Computed values

Ga3AsP2O12 (C2), +1.6% biaxial strain in the (100) plane, other dimensions held by HSE06@PBE → computed minimum direct energy gap 5.987 eV
BaSrNb2O6 (Fm-3m) by SevenNet-0 (machine-learned potential) → compression modulus 169 GPa
AuAlO2 (R-3m), at 1.5 GPa by r²SCAN → computed VBM–CBM gap 0.00 eV
Lu2Sc2Si3 (P-6m2) by PET-OMAD-S (machine-learned potential) → C44 17.16 GPa
ilmenite-type ZnSnO3 (R-3) by r²SCAN → volume per atom 11.4 Å³/atom
RuCo2Ni2Si10 (R3m) by SCAN → average DOS within approximately ±0.4 eV of the Fermi level 0.261 states/eV per atom
GeTi3O8 (Immm) by WC → harmonic mean of the directional hole effective masses 1.997 m_e
BaSrTi2O6 (Fm-3m), at 7.5 GPa by SevenNet-l3i5 (machine-learned potential) → volume per atom 12.2 Å³/atom